Simulation summary

| Crystal | Space group | Case | Theory | Remark | Result |
|---|---|---|---|---|---|
| aqueous reaction HOOCCOOH + Zr(OH)3(OZr(OH)3) → Zr(OH)3(OC(O)(C(O)(OH))) + Zr(OH)4 | - | undissociated solutes at 1 mol L⁻¹ in pure water, no explicit solvent molecules | DLPNO-CCSD(T)/CBS//B3LYP-D4 plus ωB97M-V/SMD solvation | checked against only a few measurements | Gibbs free energy of reaction at 25 °C 3.9 kJ mol⁻¹ |
| adsorbate-free Rh(111) | - | band of the symmetric Rh-Si stretch of SiH bonded to three Rh (one mode per cell) at the reacting site after the step SiH2Cl* → SiH2* + Cl* (earlier: SiH2Cl2 dissociates at its bond to Cl), 1.0 nm² surface cell | r2SCAN+rVV10 | the product may have lower forms | d_avg of the bonds involved in the stretching mode 2.286 angstrom; bond-parallel Cartesian force constant k∥ between the two bonded atoms 8.3 eV/Å² |
| Ni2Al3 | P-3m1 | Hf migration by the vacancy mechanism, starting from Hf on Ni's site and a vacancy of Ni, whose lowest pair has Hf moved to Al's site | optB86b-vdW on r2SCAN geometries | not checked against measurements; may not be converged with the cell's size; the host rearranges differently round the pair and the lone vacancy | solute–vacancy binding enthalpy at 0 K (positive when the pair is bound) 1.58 eV |
| a-InGaZnO4 (cooling rate 270 K/ps) | - | O atom (neighbours Ga at 1.84 Å (which has 4 O), Zn at 2.02 Å (4 O), In at 2.03 Å (4 O); 3.01 Å from the defect) at an O vacancy (charge 0; the missing O was bonded to 1 In and 2 Zn; nearest metals Zn at 1.7 Å, Zn at 1.7 Å, In at 2.5 Å, Ga at 3.6 Å and Zn at 3.6 Å) | r2SCAN with half a core hole | such values missed their lab check; a learned potential made the glass | shift in the O K-edge absorption threshold with respect to the same atom without the defect -0.98 eV; ΔE_centroid (O K-edge XAS, relative to the same atom without the defect) -0.18 eV |
| a-InZnO (In:Zn = 1:3) | - | O atom (bonded to 3 Zn; to 4 Zn without the defect; 3.81 Å from the defect) at an O vacancy holding one H (charge +1; as H on metal; the missing O was bonded to 1 In and 3 Zn; nearest metals Zn at 2.0 Å, Zn at 2.1 Å, In at 2.4 Å, Zn at 2.8 Å and Zn at 3.4 Å) | LAK on r2SCAN geometries | such values missed their lab check; a learned potential made the glass | electric quadrupole coupling constant C_Q of the O-17 nucleus 2.89 MHz |
| α-cristobalite SiO2(101) with a single-silanol density of 4.9 nm⁻² | - | band of the symmetric C-H stretch of CH3 bonded to N (4 modes per cell) at the reacting site after the step O-SiMe3* + SiH(NMe2)3 → O-SiH(NMe2)2* + SiMe3(NMe2) (earlier: SiMe3(NMe2) binds at O-H and loses NMe2 as HNMe2), 1.6 nm² surface cell | rev-vdW-DF2 | not checked against measurements; the product may have lower forms | infrared intensity I⊥ (per cell, field perpendicular to the surface plane) 60 km/mol |
| beta-Ga2O3 | - | phosphorus substituting for oxygen, 3-fold Ga-coordinated O site, mean distance 1.91 Å, total magnetic moment 0 μB for q = +3 and 1 μB for q = +2, metastable configuration for q = +3 | HSE06 | it has rearranged away from the named sites; one charge is never the lowest (negative U); such values missed their lab check | energy released on relaxing charge state +3 from the equilibrium geometry of charge state +2 to its own 2.49 eV; Huang–Rhys factor for lattice relaxation after the charge-state change +2 → +3, evaluated in charge state +3 37; effective phonon energy ħΩ in charge state +3, along the +3/+2 configuration coordinate 66 meV; effective phonon energy ħΩ in charge state +2, along the +3/+2 configuration coordinate 35 meV |
| interstitial H near the interface of Hf0.5Zr0.5O2/SiO2 on Si(001) | - | 2.3 Å into the amorphous Hf0.5Zr0.5O2 from interface 2, the first interface of SiO2 with Hf0.5Zr0.5O2, bonded to 1 O at charge +1, bonded to 2 Hf at charge -1 | HSE06 | one site in one model | total spin magnetization in charge state +1 0.00 μ_B; d_min of the H atom (bond to O, q = +1) 0.962 angstrom; intrinsic atomic orbital (IAO) partial charge of H in charge state +1 0.40 e |